Calculations on CO2 (P3221) with DFT (PBEsol) yield a cell parameter a of 4.028 Å, a c lattice constant of 4.593 Å, a ρ_calc of 3.397 g/cm³, a mean distance to the closest neighbouring atom of 1.394 Å and a min. internuclear distance of 1.394 Å. Measurements on CO2 (solid, Pa-3) find a density of 1564 kg/m³ (194.75 K, solid at sublimation point).